Simulation summary

SrCaNI (R-3m) was studied in GGA-PBEsol, where its effective mass of electrons equals 0.50 m0.
PtAu8Ag6 (R-3) was studied in EAM (force field), where its mean atomic volume equals 17.1 Å3/atom.
Within SCAN+rVV10, Zn8CdSe9 (P1) (far pair) is found to have a calculated max. energy gap near E_F of 1.530 eV and a calculated gap between the highest occupied and lowest unoccupied levels of 1.530 eV.
Within AM05, K substituting for La (next to 4 Cu, 10 Ge and 1 Pt) in La2PtCuGe4 (C2) (1 in 8) is found to have a D(E) averaged from about 0.4 eV below to about 0.4 eV above E_F of 0.365 states/eV per atom.